Computed values

Task: estimate the r²SCAN molecular dynamics result for one impact of a neutral 5 eV H atom on clean Si(100)-p(2×2) asymmetric-dimer surface after addition of 10.2 Cl/nm² (0° incidence (along the normal), aimed 0.1 Å from the top Si atom, passing an Cl 1.0 Å above the top at 1.85 Å and an Si at the top at 0.10 Å, slab temperature 0 K, at the time the force on the projectile peaks) (remark: one trajectory, not a mean).
Answer: F_projectile 20.3 eV/Å, distance r from the incident particle to the nearest Si atom 1.07 angstrom, projectile depth below the topmost host atom (negative if above) -1.06 angstrom and kinetic energy E_kin of the bombarding particle 0.18 eV